1. near-interfacial O vacancy in the am-Al$_2$O$_3$/ZnO(11$\bar{2}$0) heterostructure, ZnO side of interface 1, depth 2.3 Å, 4 Zn first neighbours: DFT-HSE06 (remark: one site in one model; this method missed its lab check; includes rebonding) mass-weighted displacement ΔQ between the charge states (+2/0) 14.0 amu^½ Å
2. tetragonal STO, osmium dopant on a titanium site (OsTi), M$_{tot}$ = 2 μ_B at q = 0, M$_{tot}$ = 1 μ_B at q = -1: DFT-HSE06 (remark: depends on the cell's size; may include a distortion of the host itself) mass-weighted displacement ΔQ between the charge states (0/-1) 1.47 amu^½ Å, largest displacement of an atom between the charge states (0/-1) 0.08 Å
3. anatase (titania), nickel dopant on a titanium site (NiTi), M$_{tot}$ = 1 μ_B at q = +1, M$_{tot}$ = 0 μ_B at q = 0: DFT-HSE06 (remark: the same atoms are lower as another defect) mass-weighted displacement ΔQ between the charge states (+1/0) 2.58 amu^½ Å, largest displacement of an atom between the charge states (+1/0) 0.28 Å
4. silicon (Si), defect pair of indium at a substitutional site and platinum at a substitutional site (InSi–PtSi), M$_{tot}$ = 0 μ_B at q = +1, M$_{tot}$ = 1 μ_B at q = 0: DFT-HSE06 mass-weighted displacement ΔQ between the charge states (+1/0) 3.21 amu^½ Å, largest displacement of an atom between the charge states (+1/0) 0.17 Å
5. wurtzite GaN in P63mc, Fe on Ga's site next to a vacancy of Ga, net spin 3 μB at charge +1 and 2 μB at charge 0: DFT-HSE06 (remark: the spin is unsure; may be a broken-symmetry spin state) mass-weighted displacement ΔQ between the charge states (+1/0) 1.70 amu^½ Å, largest displacement of an atom between the charge states (+1/0) 0.18 Å
6. cubic boron arsenide in F$\bar{4}$3m, #216, manganese dopant on a boron site (MnB), M$_{tot}$ = 3 μ_B at q = +1, M$_{tot}$ = 4 μ_B at q = 0: HISS (remark: may be a broken-symmetry spin state) mass-weighted displacement ΔQ between the charge states (+1/0) 1.66 amu^½ Å, largest displacement of an atom between the charge states (+1/0) 0.08 Å
7. polar orthorhombic hafnia in Pca2$_1$, #29, nitrogen dopant on an oxygen site (NO), 3-coordinate O site, mean O–Hf bond length 2.10 Å, spin-only moments 1 μB (charge 0) and 0 μB (charge -1), charge -1 in a higher-lying local minimum: DD-r2SCAN mass-weighted displacement ΔQ between the charge states (0/-1) 3.02 amu^½ Å, largest displacement of an atom between the charge states (0/-1) 0.13 Å
8. interstitial B near the interface of amorphous Al2O3 on amorphous InGa3Zn2O8, 1.4 Å into the amorphous InGa3Zn2O8 from interface 2, bonded to 4 O at charge +3, bonded to 1 Ga + 2 O at charge +1: DFT-HSE06 (remark: one site in one model; one charge is only metastable; the glass itself may hold the carrier; includes a wider rearrangement of the stack; the defect moves or rebonds away from this site; not converged with the cell's size; an unsure charge correction; its depth differs with its charge; this method missed its lab check; includes rebonding) mass-weighted displacement ΔQ between the charge states (+3/+1) 31.0 amu^½ Å
9. near-interfacial interstitial C in a stack of nitrided SiO$_2$ on the polar faces of 4H-SiC, 0.6 Å into the amorphous SiO2 from interface 2, the C face, (000-1), of 4H-SiC against nitrided SiO2, bonded to 1 C + 1 O at charge +2, bonded to 1 C + 1 O + 1 Si at charge -2: DFT-HSE06 (remark: one site in one model; includes a wider rearrangement of the stack; this method missed its lab check; includes rebonding) mass-weighted displacement ΔQ between the charge states (+2/0) 7.0 amu^½ Å
10. hafnium orthosilicate (HfSiO$_4$) in I4$_1$/amd, #141, nitrogen dopant on an oxygen site (NO), μ$_{tot}$(q = +3) = 2 μB, μ$_{tot}$(q = +2) = 1 μB, q = +2 in a metastable atomic configuration: DFT-HSE06 (remark: one charge is never the lowest (negative U); the same atoms are lower as another defect; the spin is unsure) mass-weighted displacement ΔQ between the charge states (+3/+2) 3.63 amu^½ Å, largest displacement of an atom between the charge states (+3/+2) 0.51 Å
11. 4H-silicon carbide, ruthenium dopant on a silicon site (RuSi), h configuration on the Si sublattice, M(q = +1) = 1 μ_B, M(q = 0) = 0 μ_B: HISS mass-weighted displacement ΔQ between the charge states (+1/0) 0.52 amu^½ Å, largest displacement of an atom between the charge states (+1/0) 0.04 Å
12. C in Fd-3m, Se on C's site, net spin 0 μB at charge +2 and 1 μB at charge +1: DFT-r2SCAN mass-weighted displacement ΔQ between the charge states (+2/+1) 1.52 amu^½ Å, largest displacement of an atom between the charge states (+2/+1) 0.15 Å